DFT results

1. initially clean, siloxane-terminated α-quartz SiO$_{2}$(0001) surface after adsorption of 2.8 HCl molecules per nm², 1.44 nm² surface cell: r2SCAN+rVV10 (remark: a rebuilt layer, which a real surface needn't reach) mean Bader charge before the modification (lifted surface Si bonded to 1 Cl of the added atoms) 3.35 e, mean Bader charge after the modification (lifted surface Si bonded to 1 Cl of the added atoms) 3.30 e, mean length of the intact back bonds to O before the modification (lifted surface Si bonded to 1 Cl of the added atoms) 1.607 Å, mean length of the intact back bonds to O after the modification (lifted surface Si bonded to 1 Cl of the added atoms) 1.610 Å
2. CHF3 adsorbed on bare C54-TiSi2(001), coverage 0.64 per nm², intact: r2SCAN+rVV10 (remark: not checked against measurements; the thin slab distorts; the surface is metastable, as it has a lower form) adsorption energy (negative if bound) -0.50 eV
3. reaction AsHI(g) → AsH(g) + I(g): CCSD(T)//ωB97X-D3(BJ) (remark: not checked against measurements) bond dissociation energy at 0 K 1.94 eV
4. clean (0001) facet of Ru, bis(ethylcyclopentadienyl)ruthenium adsorbed on a full inhibitor layer of methoxytrimethylsilane (bound by SiMe3(OMe) → SiC4H11O* + ½ H2; 2.5 per nm²), less one molecule per cell,, 1.57 nm² supercell: r2SCAN+rVV10 (remark: not checked against measurements) molecular adsorption energy (negative if bound) -1.11 eV